DFT results

1. Ta2CO (P3m1): MACE-MPA-0 (machine-learned potential) single-crystal elastic constant C44 29.71 GPa, Hill-averaged Poisson ratio 0.424, polycrystalline longitudinal elastic wave velocity vl 4.504 km/s, polycrystalline transverse sound velocity 1.637 km/s, θD from elastic constants 233.2 K